a superlattice built from repeated rutile TiO$_{2}$/SiO$_{2}$ (101) bilayers (2 and 1 cation planes in turn, stress-free, space group P21/c, the ideal rutile cell's axes) was studied in PBEsol on r2SCAN+rVV10 geometries (remark: not checked against measurements), where its mean Born effective charge Z*$_{aa}$ of Ti equals 5.35 e, its average Born effective charge of Ti along the b axis equals 5.77 e, its avg. Ti Born effective charge (BEC, cc component) equals 6.24 e, its mean Born effective charge Z*$_{aa}$ of Si equals 4.31 e, its average Born effective charge of Si along the b axis equals 4.27 e and its avg. Si Born effective charge (BEC, cc component) equals 5.45 e. Within PBEsol on r2SCAN+rVV10 geometries, rutile-phase TiO$_{2}$ containing 1 Y and 1 Ta in place of Ti atoms per 8 formula units (lowest arrangement found, stress-free, space group Cm, the ideal rutile cell's axes a ≤ b) (remark: not checked against measurements) is found to have a mean Born effective charge Z*$_{aa}$ of Ti of 5.70 e, an average Born effective charge of Ti along the b axis of 5.70 e, an avg. Ti Born effective charge (BEC, cc component) of 6.85 e, a mean Born effective charge Z*$_{aa}$ of Y of 4.32 e, an average Born effective charge of Y along the b axis of 4.32 e and an avg. Y Born effective charge (BEC, cc component) of 5.20 e. Within PBEsol on r2SCAN+rVV10 geometries, a (111) superlattice of perovskite SrTiO3 and BaTiO3 (2 and 2 cation planes in turn, stress-free, space group Cm, pseudocubic axes a ≤ b ≤ c) (remark: not checked against measurements) is found to have a mean Born effective charge Z*$_{aa}$ of Ti of 6.73 e, an average Born effective charge of Ti along the b axis of 6.70 e, an avg. Ti Born effective charge (BEC, cc component) of 6.61 e, a mean Born effective charge Z*$_{aa}$ of O of -3.14 e, an average Born effective charge of O along the b axis of -3.13 e and an avg. O Born effective charge (BEC, cc component) of -3.10 e. anatase-type TiO$_{2}$ with Sn occupying 1 of the Ti sites in 8 formula units ((001) film at -2% biaxial strain, space group P-42m, the ideal anatase cell's axes a ≤ b) was studied in PBEsol on r2SCAN+rVV10 geometries (remark: not checked against measurements; its symmetry isn't settled), where its mean Born effective charge Z*$_{aa}$ of Ti equals 6.35 e, its average Born effective charge of Ti along the b axis equals 6.35 e, its avg. Ti Born effective charge (BEC, cc component) equals 5.33 e, its mean Born effective charge Z*$_{aa}$ of Sn equals 4.68 e, its average Born effective charge of Sn along the b axis equals 4.68 e and its avg. Sn Born effective charge (BEC, cc component) equals 4.83 e. anatase TiO2 with 1 Al for Ti and 1 P for Ti in 16 formula units (lowest arrangement found, stress-free, space group P1, the ideal anatase cell's axes a ≤ b) was studied in PBEsol on r2SCAN+rVV10 geometries (remark: not checked against measurements), where its mean Born effective charge Z*$_{aa}$ of Ti equals 6.63 e, its average Born effective charge of Ti along the b axis equals 5.95 e, its avg. Ti Born effective charge (BEC, cc component) equals 5.32 e, its mean Born effective charge Z*$_{aa}$ of Al equals 2.74 e, its average Born effective charge of Al along the b axis equals 3.80 e and its avg. Al Born effective charge (BEC, cc component) equals 3.74 e. Within PBEsol on r2SCAN+rVV10 geometries, anatase-phase TiO$_{2}$ ((100) film at 0% biaxial strain, space group I41/amd, the ideal anatase cell's axes) (remark: not checked against measurements) is found to have a mean Born effective charge Z*$_{aa}$ of Ti of 6.56 e, an average Born effective charge of Ti along the b axis of 6.56 e, an avg. Ti Born effective charge (BEC, cc component) of 5.73 e, a mean Born effective charge Z*$_{aa}$ of O of -3.28 e, an average Born effective charge of O along the b axis of -3.28 e and an avg. O Born effective charge (BEC, cc component) of -2.87 e. rutile-structured TiO$_{2}$ with 1 indium substituted for titanium and 1 interstitially incorporated lithium per 8 formula units (lowest arrangement found, stress-free, space group P1, the ideal rutile cell's axes a ≤ b) was studied in PBEsol on r2SCAN+rVV10 geometries (remark: not checked against measurements), where its mean Born effective charge Z*$_{aa}$ of Ti equals 5.38 e, its average Born effective charge of Ti along the b axis equals 5.80 e, its avg. Ti Born effective charge (BEC, cc component) equals 6.95 e, its mean Born effective charge Z*$_{aa}$ of In equals 3.75 e, its average Born effective charge of In along the b axis equals 3.72 e and its avg. In Born effective charge (BEC, cc component) equals 4.11 e. a superlattice built from repeated rutile TiO$_{2}$/GeO$_{2}$ (001) bilayers (5 and 1 cation planes in turn, stress-free, space group C2/m, the ideal rutile cell's axes a ≤ b) was studied in PBEsol on r2SCAN+rVV10 geometries (remark: not checked against measurements), where its mean Born effective charge Z*$_{aa}$ of Ti equals 6.02 e, its average Born effective charge of Ti along the b axis equals 6.02 e, its avg. Ti Born effective charge (BEC, cc component) equals 7.24 e, its mean Born effective charge Z*$_{aa}$ of Ge equals 4.79 e, its average Born effective charge of Ge along the b axis equals 4.79 e and its avg. Ge Born effective charge (BEC, cc component) equals 5.56 e. Within PBEsol on r2SCAN+rVV10 geometries, TiO$_{2}$ in the rutile structure ((110) film strained 50% of the way to the lattice of RuO2, space group Cmm2, the ideal rutile cell's axes a ≤ b) (remark: not checked against measurements) is found to have a mean Born effective charge Z*$_{aa}$ of Ti of 6.43 e, an average Born effective charge of Ti along the b axis of 6.43 e, an avg. Ti Born effective charge (BEC, cc component) of 7.43 e, a mean Born effective charge Z*$_{aa}$ of O of -3.22 e, an average Born effective charge of O along the b axis of -3.22 e and an avg. O Born effective charge (BEC, cc component) of -3.71 e. (La, Al) co-substituted perovskite SrTiO$_{3}$ (1 La on Sr sites and 1 Al on Ti sites per 4 formula units) (lowest arrangement found, (001) film at -1% biaxial strain, space group P2, pseudocubic axes a ≤ b) was studied in PBEsol on r2SCAN+rVV10 geometries (remark: not checked against measurements; for one orientation of the dopants), where its mean Born effective charge Z*$_{aa}$ of Ti equals 6.38 e, its average Born effective charge of Ti along the b axis equals 6.67 e, its avg. Ti Born effective charge (BEC, cc component) equals 6.32 e, its mean Born effective charge Z*$_{aa}$ of Al equals 3.92 e, its average Born effective charge of Al along the b axis equals 3.84 e and its avg. Al Born effective charge (BEC, cc component) equals 3.96 e. Within PBEsol on r2SCAN+rVV10 geometries, a (001) superlattice of anatase TiO2 and SnO2 (3 and 1 cation planes in turn, stress-free, space group P-4m2, the ideal anatase cell's axes a ≤ b) (remark: not checked against measurements) is found to have a mean Born effective charge Z*$_{aa}$ of Ti of 6.49 e, an average Born effective charge of Ti along the b axis of 6.49 e, an avg. Ti Born effective charge (BEC, cc component) of 5.26 e, a mean Born effective charge Z*$_{aa}$ of Sn of 4.00 e, an average Born effective charge of Sn along the b axis of 4.00 e and an avg. Sn Born effective charge (BEC, cc component) of 5.19 e. Within PBEsol on r2SCAN+rVV10 geometries, perovskite SrTiO3 with 1 Zr for Ti in 4 formula units ((001) film at +3% biaxial strain, space group P1, pseudocubic axes a ≤ b) (remark: not checked against measurements; for one orientation of the dopants; its symmetry isn't settled) is found to have a mean Born effective charge Z*$_{aa}$ of Ti of 5.63 e, an average Born effective charge of Ti along the b axis of 5.63 e, an avg. Ti Born effective charge (BEC, cc component) of 6.70 e, a mean Born effective charge Z*$_{aa}$ of O of -2.79 e, an average Born effective charge of O along the b axis of -2.79 e and an avg. O Born effective charge (BEC, cc component) of -3.03 e.